Formula	Space group	System	Theory	Remark	Result
zinc-blende SiC	-	N<sub>C</sub> center, q = +1	HSE06	-	d(N–Si) for the 4 closest Si atoms 1.90 Å; N–Si stretching force constant for the 4 nearest Si neighbors 4.4 eV/Å²
zinc-blende Ge<sub>0.5</sub>Si<sub>0.5</sub>	-	N<sub>Ge</sub> center, ordered model, charge state 0, 1 unpaired spin, off-center N after relaxation	HSE06	from a small supercell, whose images affect the defect strongly	distance r(N–Si) to the 3 nearest Si atoms adjacent to N or to its site before relaxation 1.84 Å; spring constant for stretching between nitrogen and each of the 3 closest silicon atoms adjacent to it or to its initial position 8.3 eV/Å²; distance r(N–Si) to the 4th nearest Si (counting atoms neighbouring N or its site before relaxation) 3.19 Å; radial force constant for the 4th shortest N–Si contact (counting Si atoms neighbouring N or its unrelaxed site) -0.1 eV/Å²
diamond cubic Si	#227	N<sub>i</sub> center, q = +1	HSE06	from a small supercell, whose images affect the defect strongly	nearest-neighbor N–Si distance 1.69 Å; spring constant for stretching between nitrogen and the closest silicon atom 24.0 eV/Å²; distance from N to each of its 2nd to 3rd closest Si neighbors 1.78 Å; bond-stretching force constant between nitrogen and each of its 2nd to 3rd closest silicon atoms 12.7 eV/Å²